crystal & case & theory & remark & result \\
\hline
polar orthorhombic (Pca21) HfO2 with Ti on 9.38% of the cation sites & stress-free, one quasi-random Hf29Ti3O64 cell, single domain, axis 1 the long one and 3 along the polarization as counted from fluorite & r2SCAN+rVV10 & not checked against measurements & piezoelectric stress constant e33 -2.06 C/m²; piezoelectric stress constant e31 -3.20 C/m²; piezoelectric stress constant e32 -2.25 C/m²; piezoelectric stress constant e15 -0.52 C/m²; piezoelectric stress constant e24 0.60 C/m² \\
Ga/Gd co-substituted wurtzite AlN with cation-site fractions of 16.7% Ga and 16.7% Gd & zero stress, single Al$_{32}$Ga$_{8}$Gd$_{8}$N$_{48}$ SQS, monodomain state & DFT (r2SCAN) & not checked against measurements & piezoelectric stress constant e33 1.44 C/m²; piezoelectric stress constant e31 -0.57 C/m²; piezoelectric stress constant e15 -0.38 C/m²; effective piezoelectric stress coefficient e$_{31}$,f of a clamped film -1.10 C/m² \\